Computed values

tetradymite-type Bi$_2$Te$_2$Se, Eu at the Bi position by r²SCAN+rVV10 with HSE06 band edges (remark: further charges may be stable) -> zero phonon line (electron capture at charge 0) 0.42 eV, relaxation energy (electron capture at charge 0) 0.07 eV, emission peak if radiative (electron capture at charge 0) 0.35 eV, emission width at 300 K (electron capture at charge 0) 0.14 eV
Ru2O5 [C2/c], (001) surface, ending in O over O by r2SCAN -> work function 6.5 eV
Mg2C3 [Pnnm], (011) surface, ending in Mg over C, from the bulk band edges by HSE06 -> ionization potential 3.9 eV
KTaP2O6(P2O7) [P212121], interstitial H by HSE06 (remark: further charges may be stable) -> transition level above valence band (+1/-1) 4.67 eV, transition level below conduction band (+1/-1) 0.76 eV
(V$_x$Cr$_{1-x}$)$_2$O$_3$ (x = 0.25) [R$\bar{3}$c], randomly substituted solid solution by r²SCAN+U -> volume 10 Å³/atom
Sb8Se3S9 [P-1], neutral Sb vacancy, site 2i at 0.11 0.33 0.97, Sb-rich by r²SCAN+rVV10 -> unrelaxed formation energy 3.73 eV, change of net moment 1 μB
KScO$_2$ [R$\bar{3}$m], Mg at the Sc position by r²SCAN with HSE06 band edges (remark: further charges may be stable) -> emission width at 300 K (electron capture at charge 0) 0.68 eV
Sr$_3$Al$_2$N$_4$(101) surface [Pnna], Sr-terminated, with Sr and N beneath, from the bulk band edges by r2SCAN -> ionization potential 2.2 eV
CuMg$_5$O$_6$(10$\bar{1}$) surface [C2/m], O-terminated, with CuMg$_5$O$_4$ beneath by r2SCAN -> outer atoms move out from slab middle (O) 0.07 Å
SrP7 [P21/c], (001) surface, ending in P over P, P, P, P and P, from the bulk band edges by r2SCAN -> electron affinity 4.2 eV
β-Si3N4 [P63/m], Al on Si's site next to O on N's site by HSE06 -> net spin moment (charge 0) 0 μB
L12 Zr$_3$Al(110) surface, terminated by 2 Zr, with ZrAl beneath by r2SCAN -> work function 3.4 eV
Ca$_3$MgTe$_4$(001) surface [P4/mmm], CaTe-terminated, with CaTe and MgTe beneath, from the bulk band edges by r²SCAN+rVV10 -> electron affinity 2.9 eV
MgBeSn$_2$P$_4$ [I$\bar{4}$], Sn vacancy, Wyckoff position 2d (0, 0.5, 0.75) by r²SCAN with HSE06 band edges (remark: further charges may be stable) -> unpaired electrons (charge +2) 0.00, unpaired electrons (charge +1) 1, unpaired electrons (charge 0) 0.00
Ga$_7$Se$_{10}$ [R32], Se vacancy, Wyckoff position 9d at (0.59, 0, 0), chemical potential limit that minimizes the defect formation energy by r²SCAN+rVV10 with HSE06 band edges (remark: further charges may be stable) -> formation energy with Fermi level in mid gap 1.53 eV
Pt$_2$SnS$_6$ [C2/m] by HSE06 -> calculated layer band gap 2.36 eV